First-principles data

1. B2 iron monosilicide: SevenNet-l3i5 (machine-learned potential) E_form -0.49 eV atom⁻¹ [lab value: FeSi (P213): formation enthalpy -78 kJ/mol]